Task: estimate the DFT (PBEsol) result for FrGaO2 (space group I-42d).
Answer: incompressibility 74 GPa